DFT results

At the HSE06 on r2SCAN+rVV10 geometries level, a freestanding (001)-oriented monoclinic HfO<sub>2</sub> (P21/c) thin film with a thickness of 6 cation layers (with 1 × (O replaced by NH) on each face per 26 Å² cell) (remark: this method missed its lab check; sensitive to the arrangement of H; the k-mesh can miss a band edge) shows a mean bulk-based ionization potential (IP) of the top and bottom surfaces of 7.46 eV.